DFT results

Calculations on RuIrInSn3 in R3m with DFT (r2SCAN) yield a density of 9.93 g/cm³, a cohesive energy of 4.43 eV/atom and a states at Fermi level of 0.606 per eV per atom.
Calculations on In<sub>3</sub>P<sub>2</sub>SBr in Pmn2<sub>1</sub> with r²SCAN+rVV10 yield a density of 4.48 g/cm³, an energy above competing phases of 33 meV/atom and a cohesive energy of 3.34 eV/atom.
With r²SCAN+rVV10, we obtain for AuSnAs in P2<sub>1</sub>3 a density of 9.88 g/cm³, an energy above competing phases of -13 meV/atom, a cohesive energy of 3.55 eV/atom and a states at Fermi level of 0.25 per eV per atom.
With r²SCAN+rVV10, we obtain for beta-BiKP2Se6 a density of 4.82 g/cm³, an energy above competing phases of -28 meV/atom and a cohesive energy of 3.17 eV/atom.